HSE gives a Hf atom (bonded to 6 O at 2.06 to 2.42 Å; 2.1 Å from the defect's centre; 6.8 Å into the amorphous HfO2 from the interface) at an O vacancy (charge 0; 5.3 Å into the amorphous HfO2 from the interface) in a stack of HfO2/Si(001) (remark: one small model of the interface) a ground-state intrinsic atomic orbital charge q_IAO of Hf of 1.41 e.
LC-ωPBE-D3(BJ)/SMD//B3LYP-D4 gives H2O2-mediated cleavage of the Hf–N bond in aqueous solution (O–O bond preserved, oxidised hafnium nitride surface modelled as a HfF3-NHHf(OH)3 cluster) (with 3 extra explicit water molecules and 1 M etchant, route where the new group first attaches to the metal) (remark: this method missed its lab check; the change with temperature is unreliable; the metal has fewer neighbors than in many solids, so may react far more easily than its film; the metal may hold too few waters; ωB97M-V's barriers on metals are below measured ones; forms with a further bridge, which can be much lower, were left out) a log10 of the pseudo-first-order Eyring rate constant per bond in s⁻¹ at 80 °C and 1 mol/L etchant of 1.9.